Compound, Space group, System, Functional, Remark, Result
"fluorinated β-Ga2O3(010), with 2.9 terminal F and 8.7 bridging F per nm²", -, "etch step *GaF3 + HCl(g) → *GaF3-Cl + H (on 1 O), where Cl is shared with Ga (HCl splitting its H-Cl bond), 1.37 nm² cell", r²SCAN+rVV10, "not checked against measurements; other bonds change too; the product isn't quite the equation's; the surface is metastable, as it has a lower form", reaction energy from separated reactants to product -0.99 eV
rhombohedral perovskite lanthanum aluminum oxide, -, "defect pair of substitutional Hf on the Al site and H at an interstitial site, charge 0, C1 symmetry, atom: the defect's H, with 1 Hf, 3 O and 2 La as neighbours", r2SCAN, -, "highest local vibrational mode (LVM) frequency with only this atom allowed to move 1623 cm^-1; single-atom vibrational frequency along the axis of intermediate stiffness with all other atoms frozen 1439 cm^-1; ν̃_E (softest axis, all other atoms fixed) 1193 cm^-1"
"a rearranged form of bare monoclinic ZrO2(001), after adsorbing 8.4 HCl per nm²", -, 1.07 nm² cell, RPBE//r²SCAN+rVV10, "a rebuilt layer, which a real surface needn't reach", "E_vac(modified) − E_vac(unmodified), each relative to the potential deep in the slab 1.02 eV"
HfZrO4, Pc, "Al on Zr's site next to W on Hf's site, polar orthorhombic phase, Hf and Zr in alternate (001) planes, charge +1, atom: O with 1 W at 1.88 Å, 1 Zr at 2.11 Å and 1 Hf at 2.24 Å, 1.9 Å from the defect", r2SCAN, -, net Bader charge on O in the ground state -1.15 e; Δq_Bader(O) relative to the pristine bulk 0.19 e
reaction Co(Me-amd)2(g) + 5/4 SiH4(g) → Co(s) + 5/4 [CH3][N]1[SiH]2[N]([CH3])[C]12[CH3](g) + 3/2 CH2NH(g) + 3/2 CH4(g), -, "Me-amd: N,N'-dimethylacetamidinate", ωB97M-V with measured sublimation enthalpies, this method missed its lab check, heat of reaction at 298 K (ΔH) -0.25 eV
amorphous indium gallium oxide with an atomic In:Ga ratio of 1:2, -, "O atom (bonded to 1 In and 2 Ga; 3.85 Å from the defect) at an O vacancy (charge +2; the missing O was bonded to 2 In and 1 Ga; nearest metals In at 2.1 Å, Ga at 2.2 Å, In at 2.5 Å, In at 2.9 Å and In at 3.1 Å)", r2SCAN, such values missed their lab check; a learned potential made the glass; includes a lasting rearrangement of the glass, C_Q(¹⁷O) 4.06 MHz; EFG tensor asymmetry 0.51
a-InGaZnO4 (6.9 OH/nm²), -, "band of the bend of OH bonded to Ga and In (the highest in wavenumber of 3 such; one mode per cell) at the reacting site after the step O-H* + AlMe3 → O-AlMe2* + CH4, 1.2 nm² cell", PBEsol, "not checked against measurements; one small patch, and a learned potential made the glass; the product may have lower forms", absolute IR intensity A per cell (E-field perpendicular to the surface) 3.2 km/mol
cation-codoped polar orthorhombic HfO2 containing Sr (3.12% of cation sites) and Mo (3.12% of cation sites), -, "stress-free, one quasi-random Hf30SrMoO64 cell", LDA, not checked against measurements, unit-cell edge length a 5.193 angstrom; b-axis lattice constant 4.991 angstrom; c lattice parameter 5.014 angstrom
hafnium diboride (HfB2), "P6/mmm, hexagonal", "Y diffusion by exchange with a vacancy, on Hf's site, paired with a vacancy of Hf, rich limits set by the pure elements or spontaneous vacancies, ignoring other compounds", PBEsol on r²SCAN geometries, the same calculation in r2SCAN missed its lab check; may not be converged with the cell's size; diffusion in real samples may be far faster, Q with thermal equilibrium vacancies (Hf-rich limit) 11.90 eV; Q with thermal equilibrium vacancies (B-rich limit) 8.66 eV
moly disilicide (MoSi2), "I4/mmm, tetragonal", "interstitial B diffusion, in the fastest direction, along [001], under 1 bar each of B2H6 and H2, as if the solution stayed dilute and no compound formed", r²SCAN + harmonic transition-state theory, not checked against measurements, log₁₀[Φ/(atoms m⁻¹ s⁻¹)] at 100 °C -32.0; log₁₀[Φ/(atoms m⁻¹ s⁻¹)] at 400 °C -5.3; log₁₀[Φ/(atoms m⁻¹ s⁻¹)] at 800 °C 7.2
pristine Ir(111), -, "ordered monolayer of the carboxylic acid C7HF5O2 (R-COOH → RCOO* + ½ H2, R = pentafluorophenyl), 3.14 molecules per nm², 2 per cell", rev-vdW-DF2, not checked against measurements; a thicker slab probably binds a little more strongly, monolayer formation energy per molecule from the uncoated substrate and the vapor (negative values favorable) -1.21 eV; reaction energy per unit area relative to the uncoated surface and gas-phase molecules (negative = favorable) -3.8 eV/nm²
wurtzite gallium mononitride, "P63mc, hexagonal", "defect pair of substitutional F on the N site and substitutional Sn on the Ga site, charge +1, C1 but nearly Cs symmetry, atom: the defect's F, with 3 Ga as neighbours", r2SCAN, -, "highest local vibrational mode (LVM) frequency with only this atom allowed to move 339 cm^-1; single-atom vibrational frequency along the axis of intermediate stiffness with all other atoms frozen 303 cm^-1; ν̃_E (softest axis, all other atoms fixed) 291 cm^-1"
amorphous In-Zn oxide (In:Zn = 5:1), -, "Zn atom (bonded to 4 O; 3.80 Å from the defect) at an O vacancy holding one H (charge +1; as H on metal; the missing O was bonded to 3 In; nearest metals In at 1.9 Å, In at 2.0 Å, In at 2.1 Å, Zn at 3.5 Å and In at 3.5 Å)", HSE06 on r²SCAN geometries, such values missed their lab check; a learned potential made the glass, C_Q (e²qQ/h) of ⁶⁷Zn 15.2 MHz
freestanding anatase (I41/amd) TiO2 (101) slab with 6 cation layers, -, "2×1 cell, bare, doped with 1 Y for Ti and 1 interstitial H per 39 Å² cell, dopants in the middle layers", LDA on r²SCAN+rVV10 geometries, not checked against measurements, solution energy (taking up bixbyite Y2O3 and H2O and giving off rutile TiO2) 0.379 eV per Y; magnitude of the change in the vacuum-level step ΔE_vac due to doping 0.12 eV
"amine-functionalized monoclinic HfO2(001) (3.8 bridging NH2 per nm², 3.8 bridging OH per nm²)", -, "band of the bend of OH bonded to two Hf (the 2nd highest in wavenumber of 3 such; one mode per cell) at the reacting site after the step N-H* + MoO2Cl2 → N-MoO2Cl* + HCl, 1.1 nm² cell", r²SCAN+rVV10, such values missed their lab check in r2SCAN+rVV10; the product may have lower forms, band position (harmonic approximation) 1220 cm^-1; harmonic band position after H → D exchange 880 cm^-1
breakdown of SiIOCH(CH3)2 already adsorbed on Si/Ti-terminated Ti5Si3(0001) into CH3CH(CH3)O* and SiI*, -, -, rev-vdW-DF2, "the program warned about an electronic state; the barrier may be too low, as DFT didn't follow the whole path", "oxygen-silicon distance in the activated complex (bond being broken) 2.55 angstrom; imaginary frequency of the transition state (magnitude, rigid slab) 110 cm^-1; net Bader charge of the adsorbate at the transition state -1.05 e; zero-point energy contribution to the forward activation barrier -0.02 eV"
interfacial diffusion of C at the Mo(110)/β-Si3N4(0001) coincidence interface, -, "matched at 15:2 surface cells, rotated by 19.5°, Si3N4 strained by 3.6% and 1.5%", PBEsol, the same calculation in r2SCAN missed its lab check; an idealized interface; some host atoms leave their sites in the lowest form, "relative energy of interstitial C, referenced to the most stable C state there 0.00 eV"
clean Si(001)-2×1, -, "band of the symmetric stretch of H bonded to Ge and Si (one mode per cell) at the reacting site after the step Ge2H6(g) → Ge2H5* + H* (at neighbouring atoms of two dimers in one row (bare Si and bare Ge)), 2.4 nm² cell", r²SCAN+rVV10, not checked against measurements; the product may have lower forms, absolute IR intensity A per cell (E-field perpendicular to the surface) 0.1 km/mol
amorphous gallium zinc oxide with an atomic Ga:Zn ratio of 1:2, -, "Zn atom (neighbours O at 1.90, 1.96 and 2.09 Å; nearest metal Ga at 2.57 Å; 1.41 Å from the defect) at an O vacancy (charge +1; the missing O was bonded to 2 Ga and 1 Zn; nearest metals Zn at 1.4 Å, Ga at 2.1 Å, Ga at 2.5 Å, Ga at 2.7 Å and Ga at 3.3 Å)", HSE06 on r²SCAN geometries, not checked against measurements; a learned potential made the glass; the isotropic part lacks core polarization; this form is never the stable one in HSE06, A_iso(⁶⁷Zn) 123 MHz; ⁶⁷Zn hyperfine coupling Axx (smallest-magnitude principal value) 109 MHz; ⁶⁷Zn hyperfine tensor eigenvalue of second-largest magnitude 119 MHz; largest-magnitude principal value of the ⁶⁷Zn hyperfine tensor 139 MHz
ordered Mg0.125Zn0.875Se, "F-43m, cubic", "substitutional Nb on the Mg site, an ordered alloy", r²SCAN with HSE06 band edges, such peaks were too low in GaN, luminescence band maximum for radiative capture of an electron by the defect with charge +2 1.58 eV
amorphous In-Ga-Zn oxide (In:Ga:Zn = 2:1:3), -, "O atom (bonded to 2 In, 1 Ga and 1 Zn; to 2 In and 1 Zn without the defect; 3.67 Å from the defect) at interstitial H (charge -1; as H on metal; nearest metals Zn at 1.5 Å, Zn at 1.8 Å, Zn at 1.9 Å, Zn at 2.9 Å and Zn at 3.4 Å)", LAK on r²SCAN geometries, such values missed their lab check; a learned potential made the glass; usually not the lowest form at this charge; includes a lasting rearrangement of the glass, C_Q(¹⁷O) -1.00 MHz
reaction HfCpCl3* + SiH3* → HfCpCl2* + SiH3Cl* on Si-terminated HfSi(210) (axes b < c < a), -, -, RPBE//rev-vdW-DF2, this method puts whole depositions too far uphill, ΔE_rxn (species adsorbed separately) -0.10 eV
c-indium sesquioxide, -, "substitutional Pb on the In site, C2-symmetric In site, charge +1", r2SCAN, -, off-centre shift of lead relative to the lattice site 0.01 angstrom
amorphous indium gallium oxide with an atomic In:Ga ratio of 2:1, -, "O atom (bonded to 2 In and 1 Ga; 3.76 Å from the defect) at interstitial H (charge -1; as H on metal; nearest metals Ga at 1.6 Å, In at 2.3 Å, In at 2.9 Å, In at 3.5 Å and In at 3.6 Å)", HSE06 on r²SCAN geometries, such values missed their lab check; a learned potential made the glass; usually not the lowest form at this charge; includes a lasting rearrangement of the glass, C_Q(¹⁷O) 5.93 MHz
amorphous As2Se3, -, "reaction Se-Se + HF → Se-F + H-Se of one molecule with one Se-Se bond, lowest found in a search over such bonds", r²SCAN+rVV10, this method missed its lab check on reaction energies; a learned potential made the glass; the attacked bond doesn't fully break, "reaction energy ΔE referenced to the isolated molecule and the bare glass, negative if favorable 1.03 eV"
gas-phase ligand-exchange reaction NbH2Cl3 + SiH4 → NbH3Cl2 + SiH3Cl, -, -, CCSD(T)//ωB97X-D3(BJ), not checked against measurements, enthalpy change of the reaction at 298 K 42.4 kJ/mol
antipolar orthorhombic (Pbca) Hf0.5Zr0.5O2 with Ag on 6.25% of the cation sites and compensating vacancies on 4.69% of the O sites, -, "stress-free, one quasi-random Hf15Zr15Ag2O61 cell", r²SCAN+rVV10, -, V/N_cation 33.47 Å^3
"H2O(ads) → OH(ads) + H(ads) on Ru(10-15) with 1.2 nm⁻² of preadsorbed 2,4-dimethylpentadienyl", -, "1.69 nm² cell, dmpd: 2,4-dimethylpentadienyl", optB88-vdW//rev-vdW-DF2, the same calculation in rev-vdW-DF2 missed its lab check on clean surfaces' barriers; the clean surface's cell may differ in width, "ΔEa,app (covered − clean), with gas-phase reference states 0.09 eV"
Rh, Fm-3m, "free-standing 2.96 nm thick (110) film, 22 atomic layers", PBEsol on rescaled r²SCAN geometries, this method missed its lab check on elements' work functions, WF 4.72 eV
AlSb (space group F-43m) doped with 2.7×10²⁰ cm⁻³ S occupying 1.56% of the Sb sublattice, -, "periodic array of neutral dopants, at the undoped r2SCAN+rVV10 lattice, no spin-orbit coupling", r2SCAN, not checked against measurements; its carriers are neither clearly free nor bound, height of the L valley above the bottom of the conduction band in the pure host 0.229 eV; energy separation of the Γ valley from the lowest conduction band minimum in the undoped crystal 0.626 eV
gaseous AlH2(hmds), -, name: (bis(trimethylsilyl)amido)dihydridoaluminium, binary-encounter-Bethe (BEB) theory on G0W0 levels//ωB97X-D3(BJ), this method missed its lab check, peak electron-impact TICS 32.1 Å²
Pb substituting for Mo in free-standing monolayer 2H-MoS2, -, -, r²SCAN+rVV10+SOC, the same atoms are lower as another defect; such values missed their lab check, (+/0) charge transition level above the VBM 0.15 eV; (+/0) charge transition level below the CBM 1.58 eV; absolute (+1/0) transition level (vacuum level = 0) -5.97 eV; (0/−) charge transition level above the VBM 0.99 eV; (0/−) charge transition level below the CBM 0.74 eV; absolute (0/-1) transition level (vacuum level = 0) -5.14 eV